r2SCAN+rVV10 gives Mn2Fe2PtNi5 intermetallic (P4mm) (uniaxial [001] strain of +0.5%) a net spin moment of 1.8 μ_B/atom.
DFT-r2SCAN predicts that beta-FeB4O7 has a net spin moment of 0.0 μ_B/atom.
DFT-PBE gives FeBiAsS (P4/nmm) a net spin moment of 0.5 μ_B/atom.
DFT-HSE06 predicts that Cr4OS3I4 (Pmm2) has a net spin moment of 1.0 μ_B/atom.
DFT (LDA) predicts that copper stannate (CuSnO3) (R-3) has a net spin moment of 0.2 μ_B/atom.
DFT-PBEsol predicts that CoPtNi2Al4 intermetallic (I4/mmm) has a net spin moment of 0.1 μ_B/atom.
DFT-PBE predicts that the magnesium copper oxide Mg2Cu3O5 (Imm2) has a net spin moment of 0.3 μ_B/atom.
DFT-PBE predicts that K2MoCl3Br3 (R3m) (uniaxial [0001] strain of -1.5%) has a net spin moment of 0.2 μ_B/atom.
PBE+U predicts that Fe3TeO6 (R3) has a net spin moment of 0.4 μ_B/atom.
DFT-r2SCAN gives Rb2K2V5O12 (P-3m1) a net spin moment of 0.2 μ_B/atom.
SCAN gives barium iron tantalate (Ba2FeTaO6) (P4/mmm) (remark: not the ground state) a net spin moment of 0.5 μ_B/atom.
DFT-PBE gives HgV2P4O14 (P-1) ((010) biaxial strain, ε = -1%) a net spin moment of 0.1 μ_B/atom.
RPBE predicts that the molybdenum iron nitride Mo3FeN4 (P2/m) has a net spin moment of 0.4 μ_B/atom.
PBE+U predicts that Bi2FeAlO6 (C2/m) (at 4 GPa) (remark: doubtful: the result may owe much to the strain of another method's geometry) has a net spin moment of 0.5 μ_B/atom.
DFT-HSE06 gives BaMoP2O8 (C2/m) a net spin moment of 0.2 μ_B/atom.
DFT (LDA) predicts that MnCoNi4Al4 intermetallic (P4mm) has a net spin moment of 0.4 μ_B/atom.
WC predicts that the barium lanthanum iron oxide BaLaFe2O6 (Fm-3m) (uniaxial [111] strain of -2%) has a net spin moment of 0.7 μ_B/atom.
WC predicts that the manganese platinum oxide MnPtO3 (R3c) has a net spin moment of 0.0 μ_B/atom.
rev-vdW-DF2 predicts that CrSbI (P-6m2) has a net spin moment of 1.0 μ_B/atom.
DFT (LDA) predicts that SbVP2Cl2 (P-6m2) (remark: doubtful) has a net spin moment of 0.0 μ_B/atom.
DFT-HSE06 predicts that Mn2AsBr (P3m1) (at 1 GPa) has a net spin moment of 0.0 μ_B/atom.
PBE+U gives the sodium gold nickel oxide Na4AuNiO5 (Cmcm) a net spin moment of 0.0 μ_B/atom.
optB88-vdW gives the bismuth ruthenium iron oxide Bi2RuFeO6 (P4/mmm) a net spin moment of 0.5 μ_B/atom.
DFT-HSE06 predicts that CdI2-type vanadium ditelluride has a net spin moment of 0.5 μ_B/atom.